According to DFT-r2SCAN, Li9NS3 [Pm-3m] has a 2p orbital population per N atom (occupied states) of 5.0, a barycentre of the filled part of the N 2p band referenced to the valence band edge E_v of -0.28 eV, a 3p orbital population per S atom (occupied states) of 5.4 and a barycentre of the filled part of the S 3p band referenced to the valence band edge E_v of -2.41 eV. At the DFT-r2SCAN level, Mg4Au3Ge [P4/mmm] shows a Fermi-level DOS projected onto Au 5d orbitals (per eV per Au atom) of 0.043, a Fermi-level DOS projected onto Ge 4s orbitals (per eV per Ge atom) of 0.061 and a Fermi-level DOS projected onto Ge 4p orbitals (per eV per Ge atom) of 0.49. According to DFT-r2SCAN, rhombohedral Co15Fe2Y2 [R-3m] has a magnetization of 1.47 T and a spin polarization ratio at the Fermi level of -54 %. At the DFT-r2SCAN level, hexagonal Al3AuTa2 [P63/mmc] shows a 5d orbital population per Ta atom (occupied states) of 4.2, a mean energy of the filled tantalum 5d states measured from the Fermi level of -2.08 eV, a 5d orbital population per Au atom (occupied states) of 9.5, a mean energy of the filled gold 5d states measured from the Fermi level of -6.54 eV, a 3p orbital population per Al atom (occupied states) of 2.4 and a mean energy of the filled aluminum 3p states measured from the Fermi level of -4.33 eV. According to DFT-r2SCAN, triclinic NbTa2Ti4 [P-1] has a heat of formation of 0.07 eV atom⁻¹. At the DFT-r2SCAN level, Mn2TiSb [Fm-3m] shows a Fermi-level DOS projected onto Mn 3d orbitals (per eV per Mn atom) of 0.28, a Fermi-level DOS projected onto Ti 3d orbitals (per eV per Ti atom) of 0.29, a Fermi-level DOS projected onto Sb 5s orbitals (per eV per Sb atom) of 0.021 and a Fermi-level DOS projected onto Sb 5p orbitals (per eV per Sb atom) of 0.059. At the DFT-r2SCAN level, orthorhombic CoSn2Y [Immm] shows a reflectivity at 450 nm of 46 %, a reflectivity at 550 nm of 47 %, a reflectivity at 633 nm of 47 % and a reflectivity at 650 nm of 47 %. At the r²SCAN+rVV10 level, tetragonal Cs5PTe [P4/mmm] shows a Cs–P nearest-neighbor distance of 3.52 angstrom, a distance between nearest cesium atoms of 3.88 angstrom and a Cs–Te nearest-neighbor distance of 4.02 angstrom. According to DFT-r2SCAN, orthorhombic Pd3SiY4 [Pmm2] has an elastic modulus c44 of 35.5 GPa, an elastic modulus c55 of 19.7 GPa and an elastic modulus c66 of 40.9 GPa. At the DFT-r2SCAN level, RbMnOsO6 [P312] shows a Mn–O nearest-neighbor distance of 1.88 angstrom, an Os–O nearest-neighbor distance of 1.88 angstrom and a Rb–O nearest-neighbor distance of 2.89 angstrom. At the r²SCAN+rVV10 level, triclinic C15H13Cl2NO2 [P-1] shows an atomic volume of 9.9 Å³/atom. At the DFT-HSE06 level, orthorhombic CaO4Zn3 [Amm2] shows a calculated E_g (direct) of 2.87 eV and a calculated E_g^SOC of 2.84 eV.